Simulation summary

Task: estimate the DFT (LDA) result for a neutral zinc-site vacancy (site 2 of 2) in Zn3AgTi12 (P4/mmm) (32-atom cell).
Answer: D(E) averaged from about 0.4 eV below to about 0.4 eV above EF 1.449 states/eV per atom

Task: estimate the DFT (r2SCAN) result for InPd9Mg2 (P4/mmm).
Answer: lattice constant a 3.959 Å and unit cell dimension c 11.84 Å